DFT results

| crystal | space group | system | method | remark | formation enthalpy [eV/atom] | measured |
|---|---|---|---|---|---|---|
| Mg3ZnAl | No. 12 | - | r²SCAN | - | 0.02 | - |
| ScAlTe3 | No. 148 | - | MS2 | doubtful: it includes the strain energy of another functional's geometry | -0.82 | - |
| VSn4Se10 | C2/m | - | r²SCAN+D3(BJ) | - | -0.48 | - |
| In2ScAgPd2 | I4mm | - | r²SCAN | - | -0.53 | - |
| Mg2CuAl | No. 194 | - | r²SCAN-L | doubtful: it includes the strain energy of another functional's geometry | -0.09 | - |
| Zr6N2O | No. 58 | - | r²SCAN | - | -1.56 | - |
| Ir2Co2PbGeO12 | No. 157 | - | GGA-PBEsol | doubtful | -1.00 | - |
| Rb8SeSTe2 | No. 10 | - | r²SCAN | - | -1.21 | - |
| Ti3Te | No. 223 | - | PET-OMat-S (machine-learned potential) | - | -0.36 | - |
| Zr5CdPb3 | P63/mcm | - | GGA-PBEsol | - | -0.36 | - |
| Ag2Hg4InGaSe8 | No. 6 | - | r²SCAN | - | -0.38 | - |
| Li2ReBr6 | No. 162 | two-dimensional crystal, 1 layer | r²SCAN | not the ground state; doubtful: it includes the strain energy of another functional's geometry | -1.16 | - |
| Cd4HfSn3O12 | No. 2 | - | GGA-PBEsol | - | -1.79 | - |
| La2Rh2Zn | No. 15 | - | HSE | doubtful: it includes the strain energy of another functional's geometry | -0.82 | - |
| Sc6HfTi3N8 | No. 8 | - | r²SCAN | - | -1.85 | - |
| Ba2CuAuAs2 | No. 12 | - | GGA-PBEsol | - | -0.84 | - |
| CoNi2Zn | R-3m | - | SevenNet-l3i5 (machine-learned potential) | - | -0.07 | - |
| minium (Pb3O4) | - | - | SevenNet-0 (machine-learned potential) | - | -1.08 | formation enthalpy -176 kcal/mol (298 K) |
| WInO4 | No. 47 | - | LAK | doubtful: it includes the strain energy of another functional's geometry | -2.02 | - |
| YPdAs | No. 186 | - | GGA-PBEsol | - | -1.21 | - |
| V2NAs | No. 194 | - | PET-OMat-S (machine-learned potential) | - | -0.79 | - |
| UCu2P2 | No. 164 | - | HSE | doubtful: it includes the strain energy of another functional's geometry | -0.82 | - |
| Sc5As4Se | No. 71 | - | MACE-MPA-0 (machine-learned potential) | - | -1.46 | - |
| RuOsPO5 | No. 15 | - | GGA-PBEsol | - | -1.11 | - |